## non-crystalline InGaZnO4, O atom (neighbours Ga at 1.89 Å (which has 5 O), Zn at 2.11 Å (4 O), In at 2.18 Å (6 O), In at 2.20 Å (6 O)), quenched sample no. 4, free of defects, convolved with a 1 eV broadening function, energies calibrated on the observed peak of ZnO
r2SCAN with a full core hole results
remark: not checked against measurements; a learned potential made the glass
O K-edge absorption cross section at the 1st of 2 peaks: 1.01 Mb
oxygen K-edge photoabsorption cross section at peak 2 of 2: 0.80 Mb

## a single Mo adatom on one layer of pseudomorphic Zn on Cu(111)
RPBE results
remark: not checked against measurements; functionals disagree on its spin; the added element's arrangement is assumed
hopping diffusion barrier E_hop along the lowest-barrier direction: 0.474 eV

## bare amorphous HfO2, recoil ejection of O from the surface, kick along the outward normal to the O atom, which has 2 O-Hf bonds to the surface and is outermost, 1.19 nm² cell at 0 K, one trajectory after a recoil of 10.46 eV
r2SCAN molecular dynamics results
remark: a learned potential made the glass
outward z-displacement of O at time 63.8 fs: 3.52 angstrom

## gas-phase reaction Si(nPr)(OMe)3 + H2O → Si(nPr)(OH)(OMe)2 + MeOH
transition-state theory on r2SCAN-D4//PBE0-D3(BJ) results
remark: not checked against measurements; the barrier from the reactants' complex may be much higher
log10 of the pseudo-first-order rate constant in s⁻¹ at 100 Pa of co-reactant and 200 °C: -8.7
log10 of the pseudo-first-order rate constant in s⁻¹ at 100 Pa of co-reactant and 300 °C: -6.9
log10 of the pseudo-first-order rate constant in s⁻¹ at 100 Pa of co-reactant and 400 °C: -5.6